r2SCAN meta-GGA run on amorphous InGaZnO4, O atom (bonded to 3 In and 1 Ga at 2.04 to 2.17 Å), defect-free, quenched sample 6 (remark: such values missed their lab check; a learned potential made the glass) finished: ¹⁷O quadrupolar coupling constant C_Q = 2.01 MHz, asymmetry parameter of the nuclear quadrupole interaction = 0.34